First-principles data

formula & symmetry & case & functional & remark & result \\
\hline
4H-SiC & - & Si_{C}–Si_{C}, 4H polytype, charge +2, Cs symmetry, local vibrational mode: the highest of 3, in a phonon gap & DFT-r2SCAN & its lab check passed, but had no case like this & change in harmonic wavenumber when the defect's silicon-28 atom is replaced by silicon-30 -3.9 cm-1 \\
cubic InP & F-43m & B_{In}–H_{i}, charge +1, C3v symmetry, local vibrational mode: the 9th highest of 10, mostly of atoms other than the defect's H and B, in a phonon gap & DFT-r2SCAN & its lab check passed, but had no case like this & change in harmonic wavenumber upon deuteration at the defect's H site -2.3 cm-1; H/D wavenumber ratio in the harmonic approximation on deuteration of the defect 1.010 \\